According to HSE06, CsNa2TiBr6 in P1 has a sizes of the largest moments within atomic spheres (Ti) of 0.88 μB.